DFT results

compound  space group  case  method  result
Au₄Cu₄Ge(001) surface  I4/mmm  slab thickness = 3.8 Å  r2SCAN meta-GGA  ⟨dNN⟩ 2.572 Å; extent of the slab's atomic coordinates along the surface normal 2.022 Å; shortest interatomic distance 2.444 Å
RuPt₂NiAl₄  I4/mmm  neutral ruthenium-on-aluminum antisite, 32 atoms per supercell  DFT (PBEsol)  mean density of states in a window of roughly ±0.4 eV centred on EF 0.383 states/eV per atom
LaOBr(100) surface  P4/nmm  slab thickness = 12.3 Å  MS-PBEl  E_vac − E_CBM 1.36 eV
Ti₂PtGe₂  P4/mbm  -  r2SCAN+SOC  average volume per atom 15.7 Å³/atom